First-principles data

* Al3Cu2Ir (P4/mmm): DFT-r2SCAN lattice constant a 3.000 Å, lattice constant c 8.727 Å
* Al6NiCuTi4 (P-3m1): MS1 density of states within about 0.4 eV of the Fermi level 0.586 states/eV per atom, spin polarisation near the Fermi level -25.73 %, largest spin moment on one atom 0.745 μB
* rock-salt tin(II) selenide, Y dopant on a Sn site, substitution level 1/16: rev-vdW-DF2 (remark: doubtful) substitution energy -2.92 eV
* Ag2CdSiS4 (Pmn21), Pd substituting for Cd, 1 in 4: PBEsol+DMFT largest lasting moment of a d shell in the paramagnet 0.149 μB, largest instantaneous moment of a d shell 0.755 μB
* GaCuPt2 (I4/mmm), neutral Pt vacancy, 32-atom cell, chemical potentials of the pure elements: r²SCAN+SOC defect formation energy 1.41 eV
* Ni5Pt4Mn (P4/m), (110)-oriented surface, 8.4 Å slab: vdW-DF-cx (remark: doubtful: it includes the strain energy of another functional's geometry) surface energy 3.12 J/m²
* ordered Ge0.4Si0.6C (P1): GFN1-xTB (tight binding) density of states within about 0.4 eV of the Fermi level 0.148 states/eV per atom
* CoGa2 (I4/mmm), (100) surface, 7.9 Å film: WC work function 4.42 eV
* Al8CuRh2 (C2/m), (010)-oriented surface, 20.4 Å slab: AM05 density of states within about 0.2 eV of the Fermi level 0.351 states/eV per atom
* Si4C (Imm2), neutral interstitial Cu atom, cell size N_atoms = 30: DFT-r2SCAN density of states within about 0.4 eV of the Fermi level 0.112 states/eV per atom
* GeTiTe3, neutral Te vacancy in a sheet, 30-atom cell: DFT-PBEsol work function 4.58 eV
* ZrCuGa (Imm2), neutral Zr vacancy (site 2 of 2), 24-atom cell, from the pure elements: r²SCAN+SOC (remark: doubtful: it includes the strain energy of another functional's geometry) defect formation energy 3.36 eV